Simulation summary

MN12-SX gives an antimony atom occupying a vanadium lattice site in L12 Rh3V (sublattice concentration 1/8) a DOS near EF (about ±0.4 eV) of 0.351 states/eV per atom.